Task: estimate the r2SCAN meta-GGA result for Sn substituting for Si at the (011) twin boundary in C54 TiSi2 (substituting for Si 2.0 Å from the boundary plane, one solute atom per 1.13 nm², with a the shortest axis and c the longest) (remark: not checked against measurements).
Answer: impurity segregation energy with respect to a substitutional lattice site in bulk TiSi₂ (negative if bound) -0.11 eV